Formula	Symmetry	Case	Theory	Remark	Result	experiment
Mn3CrMg2S8	#166	neutral Mn-site vacancy (V_Mn), 28-atom supercell	MS-PBEl	-	DOS within ~0.4 eV of E_F 0.329 states/eV per atom; spin polarization near the Fermi level 10.12 %; net spin magnetization integrated over the cell 20.83 μB; maximum local spin moment 3.199 μB	-
Sn2Ge2Si3	#8	substitutional Pb impurity at the Si site (Pb_Si) (site 4 of 6), substitution level 1/18	BEEF-vdW	doubtful: it includes the strain energy of another functional's geometry	substitution energy E_sub 0.50 eV	-
HgRb2GeSe4(001) surface	#121	film thickness 6.9 Å	PBEsol	-	surface energy γ 0.58 J/m^2	-
AuPS2	#6	-	HSEsol	-	calculated energy band gap 1.46 eV	-
hexagonal diamond Si	P63/mmc	(10-11) surface, 7.3 Å film, hydrogen-capped	r2SCAN	-	calculated direct band gap 1.632 eV	bulk Si (phase not stated): smallest direct gap 3.4 eV (4.2 K, at Γ point)
LuIr3B2	P6/mmm	-	HSE12	-	DOS within ~0.4 eV of E_F 0.191 states/eV per atom	-
delafossite PdRhO2(10-10) surface	-	film thickness 5.2 Å	rev-vdW-DF2	doubtful: it includes the strain energy of another functional's geometry	surface energy γ 1.76 J/m^2	-
Ru2GdB2(001) surface	#70	film thickness 7.3 Å	HSE06	-	magnetic moment per atom 1.40 μB/atom	-
Ga2NiPtSr	#129	neutral Sr interstitial (Sr_i), 30-atom supercell	r2SCAN	-	maximum displacement of a host atom from its unrelaxed position 2.339 Å	-
Fe6Co5Ni	P-3m1	(10-10) surface, 10.3 Å film	PBEsol	-	magnetic moment per atom 2.15 μB/atom	-
ordered InP0.25As0.5Sb0.25	#115	neutral Sb interstitial (Sb_i), pure-element reservoirs, 32-atom supercell	PET-OMat-S (machine-learned potential)	-	E_f 2.31 eV	-
Hf3Ni2Zn9	Immm	(001) surface, 10.9 Å film	vdW-DF	doubtful: it includes the strain energy of another functional's geometry	surface energy γ 1.69 J/m^2	-
BaSrTiS4	P21/m	Y substituting for Sr, 1 in 4	vdW-DF2	-	net spin magnetization integrated over the cell 0.979 μB; maximum local spin moment 0.347 μB	-
AuIrTi4	#123	-	r2SCAN	-	atomic volume 16.2 Å^3/atom	-
NbPd14Al	P4/mmm	neutral Pd vacancy (site 2 of 5), 32-atom cell, from the pure elements	MACE-MPA-0 (machine-learned potential)	-	E_f 1.02 eV	-
ordered In0.25Al0.75P0.5As0.5	#115	neutral As on the Al site (As_Al) (next to 2 As and 2 P), 32-atom supercell	HSE06	-	calculated largest spacing between adjacent energy levels near the Fermi level 0.235 eV; calculated highest occupied to lowest unoccupied eigenvalue gap 0.130 eV	-
WCaO4	#88	substitutional Rh impurity at the W site (Rh_W), dopant: Rh, 12.5%	WC	-	net spin magnetization integrated over the cell 1 μB; maximum local spin moment 0.386 μB	-
CsSiTe3	#9	substitutional P impurity at the Si site (P_Si) (site 1 of 2), substitution level 1/8	PBEsol	doubtful	net spin magnetization integrated over the cell 0.329 μB; maximum local spin moment 0.045 μB	-
Sn2GaFe3	#191	neutral Ga on the Sn site (Ga_Sn), pure-element reservoirs, 36-atom supercell	r2SCAN+rVV10	doubtful: it includes the strain energy of another functional's geometry	E_f -0.29 eV	-
Ru2Rh2NiAl5	-	(110) film, about 8 Å thick, with Pt for the outermost Ru	HSE06	-	calculated energy band gap 0.00 eV	-
Ti3Ir2NiInAl2	Amm2	(010) surface, 6.2 Å film	HSE06	-	calculated energy band gap 0.00 eV	-
NiPdPtFe(11-20) surface	#160	film thickness 8.0 Å	HSE06	-	vacuum work function 4.51 eV	-
NiRb2Br4Cl2	#139	-	r2SCAN	-	atomic volume 29.3 Å^3/atom	-
Ba3Cu2O5	-	(010) film, about 8 Å thick (on the ordered crystal's own axes), with Sr for the outermost Ba	HSEsol	-	EA 2.97 eV	-